AuAg2Bi4 [C2/m, no. 12] was studied in DFT (PBEsol), where its elastic Debye temperature equals 124.7 K.
Within r2SCAN meta-GGA, NaLiNb2S4 [P-3m1, no. 164] is found to have an elastic Debye temperature of 476.6 K.
CaOF [C2/m, no. 12] was studied in DFT (PBEsol), where its elastic Debye temperature equals 519.9 K.
V6MoFe [Pm-3, no. 200] was studied in MACE-MPA-0 (machine-learned potential), where its elastic Debye temperature equals 376.2 K.
Eu4PdCuZn2 [P-6m2, no. 187] was studied in rVV10, where its elastic Debye temperature equals 143.8 K.
MnPt2Cd [P4/mmm, no. 123] was studied in PET-OMat-S (machine-learned potential), where its elastic Debye temperature equals 253.8 K.
Within r2SCAN meta-GGA, Zr3Nb3Ir2 [Pmm2] is found to have an elastic Debye temperature of 307.4 K.
Within DFT (PBEsol), NbTa4Mo [C2/m] (on the lattice of NbW4Mo) is found to have an elastic Debye temperature of 296.8 K.
Hf2VRu [P4/mmm] (on the lattice of Hf2TaRu) was studied in DFT (PBEsol), where its elastic Debye temperature equals 300.8 K.
Lu2Si2S7 [C2/m, no. 12] was studied in DFT (PBEsol), where its elastic Debye temperature equals 292.3 K.
Within r2SCAN meta-GGA, BeHgPbSe4 [I-4] is found to have an elastic Debye temperature of 177.4 K.
Within DFT (PBEsol), CsAlS2 [C2/c] (on the lattice of CsAlSe2) is found to have an elastic Debye temperature of 148.3 K.
Within r2SCAN meta-GGA, Cs2MnF4 [I4/mmm, no. 139] is found to have an elastic Debye temperature of 223.6 K.
In5GaSb3As3 [Cm, no. 8] was studied in MACE-MPA-0 (machine-learned potential), where its elastic Debye temperature equals 199.4 K.
SbNi2GaO6 [R3] was studied in DFT (PBEsol), where its elastic Debye temperature equals 542.5 K.
InB3AsSb3 [Amm2, no. 38] was studied in MACE-MPA-0 (machine-learned potential), where its elastic Debye temperature equals 266.6 K.
Within PET-OMat-S (machine-learned potential), BAl3Sb2As2 [Cmm2, no. 35] is found to have an elastic Debye temperature of 341.1 K.
Within DFT (PBEsol), KTl3I4 [Cmmm] is found to have an elastic Debye temperature of 103.7 K.
Within DFT (PBEsol), ScTaFeGe2 [C2/m, no. 12] is found to have an elastic Debye temperature of 400.9 K.
NaZnCoH6 [P312, no. 149] was studied in r2SCAN meta-GGA, where its elastic Debye temperature equals 424.5 K.
Within DFT (PBEsol), TaIr2Co [Ama2, no. 40] is found to have an elastic Debye temperature of 420.0 K.
Sc2Hf2Pd9Pt3 [C2/m, no. 12] was studied in PET-OMat-S (machine-learned potential), where its elastic Debye temperature equals 323.5 K.
Within MEAM (force field), TiNiAl6 [C2/m, no. 12] (C2/m-ordered, unlike-pair fraction 83%) (remark: doubtful: it relaxed to a cell whose proportions differ from the given one's by over 8%) is found to have an elastic Debye temperature of 450.2 K.
Within PET-MAD-S 1.6 (machine-learned potential), BiNbO4 [Cmcm, no. 63] is found to have an elastic Debye temperature of 265.1 K.